Computed values

At the r²SCAN level, F_O in amorphous In-Ga-Zn-O (In:Ga:Zn = 1:1:2) (fourfold-coordinated O site, originally 1.92 Å from Ga, 1.94 and 2.03 Å from two Zn, 2.20 Å from In) (remark: a learned potential made the glass; not checked against measurements; one site in one model; in a larger cell the conduction band may take its electrons; the ion has left its site, so it's more like an interstitial near a neutral vacancy; includes a lasting rearrangement of the glass) shows a (+/-) charge transition level below the CBM of -0.83 eV.